Simulation summary

MACE-MPA-0 (machine-learned potential) run on ordered Hg₀.₅Zn₀.₅Se₀.₅Te₀.₅ (R3m) finished: lowest optical phonon frequency at Γ (imaginary shown as negative) = 27.81 cm-1
MACE-MPA-0 (machine-learned potential) run on ScTaIr₆B (F-43m) finished: Hill-averaged shear modulus GH = 145.8 GPa, modulus of elasticity (Hill average) = 379.7 GPa, elastic stiffness coefficient c11 = 514.1 GPa, elastic stiffness coefficient c12 = 222.0 GPa, elastic stiffness coefficient c44 = 145.7 GPa
MACE-MPA-0 (machine-learned potential) run on ordered Hf₀.₅Zr₀.₅N (P4/mmm), under biaxial strain of +2.4% in the (001) plane finished: volume per atom = 12 Å^3/atom
HSE06@PBE run on Hf₃S₅Te, nanosheet (remark: doubtful) finished: ionization energy = 5.4 eV
PET-OMat-S (machine-learned potential) run on ZrSiC₂ (P3m1) finished: volume per atom = 13 Å^3/atom
r²SCAN+rVV10 run on I (Fmmm), P = 2 GPa finished: DOS within ~0.4 eV of EF = 0.469 states/eV per atom
DFT (PBEsol) run on GeSiCSn (Pmm2) finished: lattice constant a = 3.146 Å, cell parameter along the b axis = 4.040 Å, unit-cell edge length c = 5.643 Å, calculated density = 5.358 g/cm^3, mean nearest-neighbour distance = 2.105 Å
DFT (PBE) run on SnO₂ (Fd-3m) finished: calculated smallest direct gap = 1.115 eV [observed: SnO2 (P42/mnm): band gap 3.5 eV (n-type electrode)]
DFT (PBEsol) run on Ta₂O₅ (Cmmm), +4.5% [100] uniaxial strain finished: lattice constant a = 4.018 Å, cell parameter along the b axis = 12.74 Å, unit-cell edge length c = 3.859 Å, calculated density = 7.429 g/cm^3, mean nearest-neighbour distance = 1.954 Å, min. O–1NN distance = 1.905 Å [observed: unstrained Ta2O5 (phase not stated): density 8.2 g/cm³ (given as specific gravity)]
DFT (PBEsol) run on RuCoNiGe₆ (P3m1), +5.4% [1-100]/[0001] shear strain finished: mean nearest-neighbour distance = 2.427 Å, min. Ru–1NN distance = 2.470 Å, first-shell Ru bond distance (max.) = 2.593 Å
r²SCAN+rVV10 run on AuAsP₂O₇ (C2) finished: hole eff. mass (directional harmonic avg.) = 2.134 m0
DFT (PBE) run on ordered PtGe₀.₅Si₀.₅ (P4/mmm) finished: ΔEf = -0.2 eV atom⁻¹
r2SCAN meta-GGA run on rutile MnF₂ finished: calculated band gap Eg = 3.0 eV [observed: band gap 9.0 eV (rutile)]
PBE+D3(BJ) run on Bi₃SbTe₆ (R-3m) (remark: without LO-TO splitting) finished: highest phonon wavenumber at q = 0 (without LO–TO splitting) = 150 cm-1
PET-OMat-S+D3(BJ) (machine-learned potential) run on ordered GaTe₀.₇₅Se₀.₂₅ (P3m1), +3% [0001] uniaxial strain finished: volume per atom = 29 Å^3/atom
vdW-DF-cx run on ZrTiGe2 (P4/mmm) finished: lowest optical phonon frequency at Γ (imaginary shown as negative) = 85.80 cm-1
PET-OMat-S (machine-learned potential) run on Al₃Sb₂Bi (I-4m2) finished: volume per atom = 31 Å^3/atom
PBE+U run on BaSrTiO4 (I4mm) finished: volume per atom = 15 Å^3/atom
HSEsol run on Zn₆S₃SeTe₂ (P3m1) finished: calculated smallest direct gap = 1.341 eV
DFT (PBE) run on ordered InSb₀.₂₅As₀.₇₅ (P-43m) finished: volume per atom = 32 Å^3/atom
DFT (PBEsol) run on YSc2AlN4 (Cm), -0.75% biaxial strain in the (100) plane (remark: doubtful: the gap is so narrow that the bands may be inverted) finished: hole eff. mass (directional harmonic avg.) = 0.537 m0
PET-MAD-S 1.6 (machine-learned potential) run on Cs₂SnBr₆ (Fm-3m) (remark: without LO-TO splitting) finished: highest phonon wavenumber at q = 0 (without LO–TO splitting) = 207 cm-1 [observed: highest zone-centre phonon 222 cm⁻¹ (298 K, nu3 (t1u) mode)]
DFT (PBEsol) run on Ni₂Sn (P6₃/mmc), P = 10 GPa finished: lattice constant a = 4.165 Å, unit-cell edge length c = 5.100 Å, calculated density = 10.23 g/cm^3, mean nearest-neighbour distance = 2.453 Å
SCAN run on Ge7Si5 (P3m1) (remark: doubtful: it includes the strain energy of another functional's geometry) finished: ΔEf = 0.0 eV atom⁻¹
DFT (PBE) run on LuScSi2O7 (C2) finished: hole eff. mass (directional harmonic avg.) = 2.979 m0, Hill-averaged shear modulus GH = 67.56 GPa, modulus of elasticity (Hill average) = 176.1 GPa, Poisson's ratio (Hill) = 0.303, polycrystalline P-wave velocity = 7.088 km/s
HSE06 hybrid DFT run on MnGaSe₂I (P2/m) finished: highest spin moment of any atom = 4.479 μ_B
DFT-LDA run on MnCoSn (P6₃/mmc) finished: DOS within ~0.2 eV of EF = 0.804 states/eV per atom, spin polarization P close to the Fermi level = -14.70 %, highest spin moment of any atom = 2.666 μ_B
PBEsol+D3(BJ) run on Na₂InPb (F-43m) finished: volume per atom = 25 Å^3/atom
LAK run on TiV₂NbSe₈ (Cmm2) finished: calculated band gap Eg = 0.0 eV
GW (G₀W₀@PBEsol) run on MgZnGe2O6 (R3) finished: calculated band gap Eg = 5.4 eV
DFT (PBE) run on La₄P₂Te₃ (P-6m2) finished: calculated density = 5.167 g/cm^3, mean nearest-neighbour distance = 3.121 Å, lattice constant a = 9.430 Å, unit-cell edge length c = 4.174 Å, average distance from the Te site to its 4 nearest neighbors = 3.054 Å
DFT (PBEsol) run on Ti4CdAlC2 (P-6m2), -0.8% biaxial strain in the (10-10) plane finished: unit-cell edge length c = 13.89 Å, calculated density = 5.289 g/cm^3, mean nearest-neighbour distance = 2.294 Å, min. Cd–1NN distance = 3.005 Å, first-shell Cd bond distance (max.) = 3.053 Å, strain component in the direction normal to (10-10) = 0.392 %